PBE+D3(BJ) run on tetragonal Ge2CO2 (space group #119) finished: theoretical band gap = 1.39 eV
HSE06@PBE run on orthorhombic Ge2Si(100) slab (space group #74), film thickness: 7.9 Å, termination: H finished: theoretical band gap = 1.87 eV
DFT (PBE) run on Pb5S2Se3 (space group C2/m), (110) surface, 8.2 Å film finished: surface energy = 0.31 J/m2
DFT (PBEsol) run on tetragonal W4Nb(110) slab (space group #139), 6.7 Å thick finished: density of states within about 0.2 eV of the Fermi level = 0.967 states/eV per atom
r2SCAN meta-GGA run on fluorite-type platinum dialuminide (space group #225), neutral vacant aluminum site, in the platinum-rich limit, using a cell of 24 atoms finished: formation energy = 1.13 eV
DFT (PBE) run on B2 CoHf(110) slab, 11.0 Å thick (remark: not the ground state) finished: theoretical band gap = 0.00 eV
HSE06 hybrid DFT run on monoclinic SnGeSb2Te5(010) slab (space group #8), 12.2 Å thick finished: ionization potential = 4.82 eV
rSCAN run on PdNiGeSi (space group Pmn21), (100) surface, 3.5 Å film (remark: doubtful: it includes the strain energy of another functional's geometry) finished: surface energy = 1.25 J/m2
PBE+D3 run on FeB-type lanthanum monosilicide(001) slab, 8.9 Å thick finished: surface energy = 1.37 J/m2
PET-OMAD-S (machine-learned potential) run on FeSi-type AlPt, substitutional lead impurity at the aluminum site, 1 out of 16 finished: substitution energy = 3.11 eV
DFT (PBEsol) run on rhombohedral HgCdTe2(11-20) slab (space group #160), 4.6 Å thick finished: electron affinity = 3.58 eV
DFT (PBE) run on monoclinic Al4GeO8 (space group #12) finished: volume = 10.3 Å³/atom